Calculated properties

## LaAg2 (Imma), (110) surface, 10.0 Å film
DFT (PBE) results
remark: doubtful: it includes the strain energy of another functional's geometry
E_surf: 0.88 J m-2

## β-TaNO (001) (P2_1/c), t_film = 7.6 Å
DFT (LDA) results
E_surf: 2.13 J m-2

## GaAl2As3 (Imm2), (100) surface, 10.2 Å film
DFT (PBE) results
E_surf: 0.67 J m-2

## B1 strontium oxide (001), t_film = 7.8 Å
DFT (PBEsol) results
remark: doubtful: it includes the strain energy of another functional's geometry
E_surf: 0.62 J m-2

## trigonal lithium hexafluorohafnate (11-20) (P-31m), t_film = 7.5 Å
SevenNet-l3i5 (machine-learned potential) results
E_surf: 0.85 J m-2

## trigonal Al2Ga2N3P (11-20) (P3m1), t_film = 6.6 Å
DFT (LDA) results
remark: doubtful: it includes the strain energy of another functional's geometry
E_surf: 1.09 J m-2

## cubic boron antimonide (110), t_film = 9.2 Å
DFT (r2SCAN) results
E_surf: 1.32 J m-2

## tetragonal Al2Ru (100) (I4/mmm), t_film = 4.7 Å
MACE-MPA-0+D3(BJ) (machine-learned potential) results
E_surf: 2.91 J m-2

## tetragonal lithium cobalt oxide (110) (P4/mmm), t_film = 4.2 Å
PBE+U results
remark: doubtful: it includes the strain energy of another functional's geometry
E_surf: 0.21 J m-2

## HfSiO4 (Cmmm), (010) surface, 9.8 Å film
SevenNet-0 (machine-learned potential) results
E_surf: 1.28 J m-2

## tetragonal AlCo2Nb (110) (P4/mmm), t_film = 3.9 Å
PET-OMat-S (machine-learned potential) results
E_surf: 2.01 J m-2

## trigonal AlGaAs2 (11-20) (P3m1), t_film = 6.0 Å
SevenNet-l3i5+D3(BJ) (machine-learned potential) results
E_surf: 0.84 J m-2

## orthorhombic Mo2NbTi (010) (Imm2), t_film = 4.5 Å
MACE-MPA-0 (machine-learned potential) results
E_surf: 2.18 J m-2

## tetragonal TiZrN2 (110) (P4/mmm), t_film = 4.4 Å
DFT (PBEsol) results
E_surf: 1.53 J m-2

## orthorhombic InScN2 (010) (Pmmn), t_film = 4.6 Å
DFT (PBE) results
E_surf: 0.86 J m-2

## tetragonal LaSH (100) (P4/nmm), t_film = 4.1 Å
revPBE+D3(BJ) results
remark: doubtful: it includes the strain energy of another functional's geometry
E_surf: 1.15 J m-2

## CuPt-type InGaAs2 (11-20), t_film = 6.2 Å
DFT (PBEsol) results
E_surf: 0.62 J m-2

## monoclinic ZnCdMgO3 (010) (Cm), t_film = 10.0 Å
DFT (PBE) results
remark: doubtful: it includes the strain energy of another functional's geometry
E_surf: 0.95 J m-2

## α-sodium aluminate (11-20), t_film = 4.3 Å
optB86b-vdW results
remark: doubtful: it includes the strain energy of another functional's geometry
E_surf: 1.84 J m-2

## indium nitride (10-10), t_film = 12.4 Å
PET-OMat-S (machine-learned potential) results
E_surf: 1.19 J m-2

## rock-salt YN (Fm-3m), (110) surface, 3.4 Å film
DFT (PBEsol) results
E_surf: 1.77 J m-2

## orthorhombic Nb2AsP (100) (Imm2), t_film = 10.0 Å
optB88-vdW results
remark: doubtful: it includes the strain energy of another functional's geometry
E_surf: 2.51 J m-2

## rhombohedral ZrHf3N4 (11-20) (R-3m), t_film = 6.4 Å
DFT (PBE) results
E_surf: 2.69 J m-2

## tetragonal Cu2Co (110) (I4/mmm), t_film = 3.5 Å
MEAM (force field) results
E_surf: 1.51 J m-2

## rhombohedral Pb2CGe (11-20) (R3m), t_film = 8.2 Å
PET-MAD-S 1.6 (machine-learned potential) results
E_surf: 0.12 J m-2

## marcasite-type iron diselenide (100), t_film = 11.7 Å
MACE-MPA-0 (machine-learned potential) results
E_surf: 1.16 J m-2

## monoclinic CoIrSi2 (001) (P2_1), t_film = 9.2 Å
SevenNet-l3i5 (machine-learned potential) results
E_surf: 1.16 J m-2

## wurtzite GaSb (P63mc), (11-20) surface, 6.5 Å film
SevenNet-l3i5 (machine-learned potential) results
E_surf: 0.35 J m-2

## NiAs-type molybdenum mononitride (10-10) (P6_3/mmc), t_film = 10.0 Å
DFT (LDA) results
E_surf: 1.81 J m-2

## wurtzite boron nitride (10-10), t_film = 11.0 Å
DFT (PBEsol) results
E_surf: 2.30 J m-2

## orthorhombic GeSi3O8 (010) (Cmmm), t_film = 9.1 Å
SevenNet-0+D3(BJ) (machine-learned potential) results
E_surf: 1.54 J m-2

## alpha-cesium chloride (110), t_film = 8.6 Å
DFT (PBEsol) results
E_surf: 0.17 J m-2